First-principles data

Task: estimate the EAM (force field) result for PdAu2 (#63).
Answer: energy per atom referenced to the I4/mmm atomic arrangement -3.833 meV/atom

Q: What does DFT (PBEsol) give for SrMg2Ag2 (#139) (on the lattice of SrMg2Zn2)?
A: The nearest-neighbor distance averaged over all atoms is 2.864 Å and the avg. NN distance at the Ag site (5 neighbors) is 2.748 Å.